DFT results

At the PET-OMat-S (machine-learned potential) level, intermetallic TaZn in P4/nmm, No. 129 shows an E_form of 0.17 eV per atom.

At the r2SCAN level, YSc2GaC in P4/mmm shows a N(E) within ~0.2 eV of E_F of 0.153 states/eV per atom, an arithmetic mean of the Voigt and Reuss shear moduli of 82.94 GPa, a Young's modulus (Voigt–Reuss–Hill average) of 194.1 GPa, a C11 of 221.2 GPa, a C12 of 48.24 GPa and a C13 of 29.73 GPa.

At the PET-OMat-S (machine-learned potential) level, AsLu₈P₃Sb₄ in I4/mmm, No. 139 shows a C44 of 30.88 GPa, a ν_H of 0.243, a longitudinal sound velocity v_l (polycrystalline) of 3.942 km s⁻¹, an isotropic aggregate V_S of 2.298 km s⁻¹ and a θ_D^el of 259.1 K.

According to EAM (force field), intermetallic Ta₄Pt₅Pd in P4/mmm, No. 123 (uniaxial strain ∥ [100]: +1.5%) has an atomic volume of 16.3 Å^3/atom.

According to PBEsol+DMFT, MnHgF₂ (manganese mercury fluoride) in C2/m, No. 12 (under biaxial strain of +3% in the (001) plane, other dimensions fixed) has a maximum dynamically screened moment of a d shell in the paramagnetic state of 4.928 μB and a maximum instantaneous local moment of a d shell of 4.935 μB.

At the r2SCAN level, CGeSi₆Sn₄ in P1, No. 1 (-1% (010) biaxial strain) shows an elastic strain energy of 2.425 meV atom⁻¹ and an average in-plane stress (σ_xx + σ_yy)/2 (tensile > 0) of -1.760 GPa.

At the r2SCAN level, Sn2TiO4 in P42/mbc (+3% uniaxial strain along [110], other dimensions held) shows an average nearest-neighbor distance ⟨d_NN⟩ of 2.021 Å, a shortest center-to-vertex distance in the Ti coordination polyhedron of 1.978 Å and a longest center-to-vertex distance in the Ti coordination polyhedron of 2.004 Å.

At the r2SCAN level, Al₃Se₂Te₂ in C2/m, No. 12 (-0.75% (100) biaxial strain) shows an a-axis lattice constant of 12.79 Å, a cell parameter along the b axis of 3.826 Å, a lattice constant c of 6.770 Å, a density of 5.006 g/cm³, an average nearest-neighbor distance ⟨d_NN⟩ of 2.607 Å and a shortest center-to-vertex distance in the Al coordination polyhedron of 2.538 Å.